DFT results

## HfN2Nb [P-6m2]
PET-OMat-S (machine-learned potential) results
heat of formation: -1.4 eV per atom

## BiGa3InPSb2 [Cm]
DFT-PBE results
heat of formation: -0.1 eV per atom

## HfPSbTi [P63mc]
DFT-PBE results
heat of formation: -1.0 eV per atom

## GeSi2Sn3 [Imm2]
PBE+D3(BJ) results
remark: doubtful: it includes the strain energy of another functional's geometry
heat of formation: 0.1 eV per atom

## Al2GaInN8Sc4 [Cmmm]
DFT-PBEsol results
heat of formation: -1.3 eV per atom

## 2H-ScCuO2 [P63/mmc]
MACE-MPA-0 (machine-learned potential) results
heat of formation: -2.5 eV per atom

## BaFe2P2 [I4/mmm]
PET-OMat-S (machine-learned potential) results
heat of formation: -0.8 eV per atom

## Ge2TaTi [Amm2]
DFT (LDA) results
heat of formation: -0.4 eV per atom

## AgCuO [Cmme]
DFT-PBEsol results
remark: doubtful: it relaxed to a cell whose proportions differ from the given one's by over 8%
heat of formation: -0.3 eV per atom

## GeO12Si4Sn [C2]
SevenNet-l3i5 (machine-learned potential) results
heat of formation: -2.3 eV per atom

## NbO9Sr3Ta2 [P-3m1]
r2SCAN+rVV10 results
heat of formation: -3.2 eV per atom

## MgSe2O5 [Pbcn]
DFT-PBEsol results
heat of formation: -1.4 eV per atom

## Pt3Te2SSe3, sheet
DFT-PBEsol results
heat of formation: -0.3 eV per atom

## rhombohedral Sb2Se3
PBE+D3(BJ) results
heat of formation: -0.3 eV per atom
measured: Sb2Se3 (orthorhombic, Pnma): formation enthalpy = -127 kJ/mol

## beta-GaSe [P63/mmc], sheet, 1 layer
DFT (LDA) results
remark: doubtful: it includes the strain energy of another functional's geometry
heat of formation: -0.5 eV per atom

## Cu2O8SSe [Amm2]
MACE-MPA-0 (machine-learned potential) results
heat of formation: -0.9 eV per atom

## C4NbSi3 [P3m1]
PW91 results
remark: doubtful: it includes the strain energy of another functional's geometry
heat of formation: -0.1 eV per atom

## Al5As5GaP [Pm]
vdW-DF-C09 results
remark: doubtful: it includes the strain energy of another functional's geometry
heat of formation: -0.5 eV per atom

## AgCoO2 [R-3m]
DFT-PBEsol results
heat of formation: -0.9 eV per atom

## monoclinic O2Zr [P21/c]
DFT-PBEsol results
heat of formation: -3.6 eV per atom
measured: formation enthalpy = -259 kcal/mol (monoclinic, 298 K)

## Hf3Ni2Si3 [Cmcm]
optB88-vdW results
remark: doubtful: it includes the strain energy of another functional's geometry
heat of formation: -0.8 eV per atom

## IrPt [R-3m]
DFT-PBE results
remark: doubtful: it includes the strain energy of another functional's geometry
heat of formation: 0.1 eV per atom

## HgTe [P3221]
DFT-PBE results
heat of formation: -0.1 eV per atom
measured: HgTe (cubic, F-43m): formation enthalpy = -32.2 kJ/mol, or -0.167 eV/atom (298 K)

## C2SiW [R3m]
DFT-PBEsol results
remark: doubtful: it includes the strain energy of another functional's geometry
heat of formation: 0.3 eV per atom